Computed values

At the r²SCAN ΔSCF on r²SCAN+rVV10 geometries level, a surface Pt atom (bonded to 9 Pt, and to N of the adsorbate; 0.1 Å above the adsorbate-free surface's top heavy atom; one of 2 alike) beside the adsorbed product of the step NH3 → NH2* + H* (NH3 dissociates at a bond to H) on pristine platinum (111) substrate (surface concentration Γ = 0.94 nm⁻²) (remark: the program warned about the relaxation's electronic state; the product may have lower forms) shows a Pt 4f7/2 BE (vs. EF, one-point calibration to experiment) of 71.39 eV, a ΔEB(Pt 4f7/2) relative to the substrate line of 0.32 eV, a Pt 4f7/2 BE shift from the substrate line (initial-state part only) of 0.13 eV and a final-state contribution to the Pt 4f7/2 core-level shift relative to the substrate peak of 0.19 eV.